{"formula": "BiFePbSrO6", "sg": "F-43m", "case": "lattice parameters set to SrPbFeNbO6 values", "xc": "SCAN", "magnetization M [μB per atom]": 0.5}
{"formula": "MnZr2B4", "sg": "Immm", "xc": "WC", "magnetization M [μB per atom]": 0.3}